{"formula": "Al vacancy near the pseudomorphic Al0.5Ga0.5N/GaN(0001) interface", "case": "1.0 Å into Al0.5Ga0.5N from interface 2, N-face GaN (000-1) / Al0.5Ga0.5N, 4-fold N coordination", "xc": "HSE", "remark": "one site in one model; a metastable level; a broken-symmetry spin state; this method missed its lab check", "vertical level above valence band of GaN (charge +1 to 0) [eV]": 1.00, "relaxation energy after the vertical transition (charge +1 to 0) [eV]": 0.37, "vertical level above valence band of GaN (charge 0 to +1) [eV]": 0.27, "relaxation energy after the vertical transition (charge 0 to +1) [eV]": 0.36, "mass-weighted displacement ΔQ between the charge states (+1/0) [amu^½ Å]": 1.5}